First-principles data

Compound & Symmetry & Case & Functional & Remark & Result \\
\hline
amorphous SiO2 with 4.1 OH per nm² & - & Mo(CO)6 adsorbed on a full inhibitor layer of HCOOH (bound by HCOOH + OH* → CHO2* + H2O; 4.1 per nm²), 1.45 nm² cell & transition-state theory on optB88-vdW//r2SCAN+rVV10 & not checked against measurements; one patch of a glass that a learned potential made; the slab has a lower form; with estimated vibrations & Arrhenius E$_a$ for molecular desorption at 250 °C 0.58 eV; log10 of the rate coefficient for molecular desorption in s⁻¹ at 150 °C 9.5; log10 of the rate coefficient for molecular desorption in s⁻¹ at 250 °C 10.8; log10 of the rate coefficient for molecular desorption in s⁻¹ at 350 °C 11.7 \\
aqueous conversion of [VOF2(OH)(H2O)2] (distorted octahedral, singlet) to [VOF2(OH)] (tetrahedral, singlet) & - & balanced with H2O(l) & PBE0-D3(BJ)/SMD//B3LYP-D4 with no outer waters & not checked against measurements & ΔG⦵ at 25 °C -10.9 kJ/mol \\
W(110) (clean surface) & - & N atom (in N2; bonded to N, and to 3 W of the surface; one of 2 alike) of reacted N2O (split into N2 (on W) and O (on W)), surface coverage 0.88 nm⁻² & r2SCAN+rVV10 & other products may be lower & d(N–N) 1.33 Å; distance from N to the nearest surface W atom 2.09 Å; longest adsorbate–surface N–W bond 2.22 Å; height h above the top non-H atom of the adsorbate-free slab 1.4 Å \\
bare Ru(0001) slab & - & triethylaluminium adsorbed on a full inhibitor layer of (dimethylamino)trimethylsilane (bound by SiMe3(NMe2) → SiC5H14N* + ½ H2; 1.9 per nm²), less one molecule per cell,, 1.57 nm² surface unit cell, gas-phase pressure of 10 Pa & transition-state theory on rev-vdW-DF2//r2SCAN+rVV10 & not checked against measurements; with estimated vibrations & log10(equilibrium coverage) of the molecularly adsorbed species at 250 °C, as a fraction of sites and with reactions neglected 0.0 \\
pseudomorphic Zn film on Rh(110) & - & - & r2SCAN+rVV10 & - & biaxial strain ε vs. fcc (110) at equal volume per atom (tensile > 0) -1.5 % \\
θ-TaN(0001), with a full layer of NH in the places of the next N & - & HfCl4 adsorbed, A = 0.89 nm² per cell & transition-state theory on r2SCAN+rVV10 & not checked against measurements; its electronic state is in doubt & Arrhenius E$_a$ for molecular desorption at 250 °C 1.44 eV; log₁₀ of the Arrhenius prefactor for desorption of the intact molecule, in s⁻¹, at 250 °C 17.6; log10 of the rate coefficient for molecular desorption in s⁻¹ at 150 °C 0.4; log10 of the rate coefficient for molecular desorption in s⁻¹ at 250 °C 3.7; log10 of the rate coefficient for molecular desorption in s⁻¹ at 350 °C 5.9; log10 of the rate coefficient for molecular desorption in s⁻¹ at 450 °C 7.5 \\
LiPdIn$_2$ & Fm$\bar{3}$m & - & r2SCAN + spin-orbit coupling + Boltzmann transport & the same calculation in r2SCAN missed its lab check & electron mean free path λ at 295 K, from the ρλ product and the phonon-limited resistivity 12.6 nm; current-weighted electron mean free path at 295 K 13.6 nm \\
the aqueous cleavage of the In-O bond of In(OH)2(H2O)-OIn(OH)2(H2O) (a cluster model of In2O3) by oxalic acid & - & 3 further explicit waters, etchant at 1 mol/L, a path on which the metal first binds the new group & ωB97M-V/C-PCM//B3LYP-D4 & this method missed its lab check; the change with temperature is unreliable; rough, as its top isn't a saddle; the metal has fewer neighbors than in many solids, so may react far more easily than its film; the metal may hold too few waters; ωB97M-V's barriers on metals are below measured ones; forms with a further bridge, which can be much lower, were left out & lg(k/s⁻¹) per bond from Eyring theory at 80 °C and c(etchant) = 1 mol/L 2.1 \\
amorphous indium zinc oxide (1:5 In:Zn) with one O replaced by N & - & in place of an O atom that was bonded to two Zn (1.98, 2.01 Å) and two In (2.16, 2.23 Å) & HSE06 & a learned potential made the glass; not checked against measurements, and a related check on crystals missed; a single hole may be bound too weakly; one site in one model & trap depth E$_c$ − E$_t$ (+1/0) 0.68 eV; trap depth E$_c$ − E$_t$ (0/−1) 0.75 eV; trap level E$_t$ − E$_v$ (+1/0) 1.31 eV; trap level E$_t$ − E$_v$ (0/−1) 1.24 eV \\
aqueous conversion of [ZrCl(H2O)7]³⁺ (dodecahedral, singlet) to [ZrCl(H2O)8]³⁺ (tricapped trigonal prismatic, singlet) & - & balanced with H2O(l) & PBE0-D3(BJ)/SMD//B3LYP-D4 with no outer waters & not checked against measurements & ΔG⦵ at 25 °C 27.4 kJ/mol \\
gas-phase dissociative ionization e⁻ + Ti(NMe2)2(OH)2 → Ti(NMe2)2(OH)⁺ + OH + 2 e⁻ & - & - & B2GP-PLYP-D3(BJ)//ωB97X-D3(BJ) & not checked against measurements & thermochemical onset at 0 K 10.72 eV \\
CH$_2$CHCCH$_2$ + O → CH$_2$CCHCH + OH reaction with all species adsorbed on Ir(111) & - & - & optB88-vdW//rev-vdW-DF2 & not checked against measurements & ΔE of reaction with adsorbates at infinite separation 0.38 eV \\
a-InGaZnO$_4$ at a low density of 5.53 g/cm³ & - & O atom (of a hydroxyl; neighbours Zn at 1.97 Å (which has 4 O), In at 2.19 Å (5 O), In at 2.43 Å (4 O); H at 0.981 Å; 0.98 Å from the defect) at interstitial H (charge -1; as a hydroxyl; nearest metals Zn at 2.4 Å, In at 2.5 Å, In at 2.5 Å, In at 2.6 Å and Ga at 2.9 Å) & r²SCAN & not checked against measurements; a learned potential made the glass; it may ionize in a larger cell; metals trap two of the electrons, and in HSE06 such forms are almost never as stable as charge +1; without the cell's charged background, about 0.2 eV higher per unit of positive charge; with the core hole its sign may differ & initial-state ΔBE(O 1s) vs. the O mean in the defect-free film 0.89 eV; O 1s binding energy shift in the initial-state approximation, relative to the same atom without the defect 0.98 eV \\
gaseous SiH(OMe) & - & name: hydrido(methoxo)silicon & ωB97M-V//ωB97X-D3(BJ) & - & spin degeneracy of the electronic ground state 1 \\
Ta(110) with 1/4 ML of substitutional Bi in the topmost layer & - & - & PBEsol & the added element's arrangement is assumed & workfunction 4.09 eV \\
F atom loss from gaseous NbO$_2$F to form NbO$_2$ & - & - & CCSD(T)//ωB97X-D3(BJ) & not checked against measurements; some of this molecule's thresholds have a large triples correction & bond dissociation energy (BDE) at 0 K 6.04 eV \\